compound  space group  theory  N(EF) [per eV per atom]
ZrSc₇  Pmm2  r2SCAN  0.85